First-principles data

orthorhombic Ho<sub>3</sub>CoO<sub>6</sub> (space group Cmc2<sub>1</sub>) by r²SCAN+U → volume 13.0 Å³/atom
monoclinic Na<sub>4</sub>Sn<sub>3</sub>S<sub>8</sub> (space group C2/c) by DFT-r2SCAN → volume 24.5 Å³/atom
Ho2MgTe4 (space group Fd-3m) by DFT-r2SCAN → volume 34.8 Å³/atom
orthorhombic Ta<sub>3</sub>AlC (space group Cmcm) by DFT-PBEsol → volume 14.6 Å³/atom